compound	symmetry	case	theory	result
MoBr2Cl2	P2/c	-	HSE06 hybrid DFT	theoretical Eg^dir 1.08 eV
YMoO3	Pnma	gap: HSE06, wavelength: 589, thickness: 500	r2SCAN+U with independent particles and HSE06's gap, where absorption reaches 1 per μm	absorption onset (α = 1 μm⁻¹) 3.16 eV
YNi4Ga6	P-6m2	(11-20) surface, no spin	r2SCAN meta-GGA	surface formation energy 1.36 J/m^2
NbNiGe	Pnma	(112) surface, no spin	r2SCAN meta-GGA	surface formation energy 2.05 J/m^2
KZnSb(11-21) surface	P-6m2	-	r2SCAN meta-GGA	surface formation energy 0.46 J/m^2
ZrTa2C3	Immm	-	revTPSS	formation energy from the elements -0.82 eV/atom
As2Se5	Fdd2	-	HSE06 hybrid DFT	theoretical Eg^dir 2.47 eV
Co8H	P-3m1	-	r2SCAN meta-GGA	modulus of rigidity 100 GPa; Young's modulus E 259 GPa
MgHfCu4	F-43m	-	r2SCAN meta-GGA	V/N 14.0 Å³ per atom
Cu7Mn11O24	P1	-	r2SCAN+U+rVV10	bulk modulus K 167 GPa
yttrium platinum antimonide(110) surface	F-43m	-	r2SCAN meta-GGA	surface formation energy 1.24 J/m^2
Ti5Te4	I4/m	-	r2SCAN+rVV10	formation energy from the elements -0.80 eV/atom
Mg2Co5B4	Pbam	-	r2SCAN meta-GGA	mass per unit volume 6.22 g/cm³; decomposition energy (negative if stable) 31 meV atom⁻¹; atomization energy per atom 4.90 eV/atom; density of states at the Fermi level 0.26 per eV per atom
Ti3FeAs2	P21/m	-	r2SCAN meta-GGA	magnetic moment per atom 0.38 μB/atom
SrCaMgAs2	Cmc21	-	r2SCAN+rVV10	modulus of rigidity 31 GPa; Young's modulus E 76 GPa
MgInGaO4	Imma	-	HSE06 hybrid DFT	theoretical band-gap energy 3.55 eV
disodium ditungstate	Cmc21	-	r2SCAN meta-GGA	bulk modulus K 88 GPa
ZrTi2	P6/mmm	-	r2SCAN meta-GGA	V/N 19.6 Å³ per atom
cadmium tin diphosphide chalcopyrite	-	-	r2SCAN meta-GGA	bulk modulus K 65 GPa
Li3AuBi	P21/m	-	r2SCAN meta-GGA	bulk modulus K 37 GPa
Ru2BeGe	Fm-3m	-	r2SCAN+rVV10	bulk modulus K 253 GPa
CoAlSi	Pnma	(212) surface, no spin	r2SCAN meta-GGA	workfunction 4.64 eV
Ti3GaC2 MAX phase	-	-	PBEsol+DMFT at 600 K with a fixed double counting, paramagnetic	charge gap of the paramagnetic DMFT solution 0.0 eV; DFT+DMFT mass enhancement factor 1.11; electronic specific heat coefficient γ per formula unit from dynamical mean-field theory 4.9 mJ/(mol K²); largest instantaneous local magnetic moment along one axis from DMFT 1.53 Bohr magnetons; largest screened local moment along one axis from paramagnetic DMFT 0.06 Bohr magnetons
sulvanite (Cu3VS4)	-	-	HSE06 hybrid DFT	theoretical Eg^dir 2.37 eV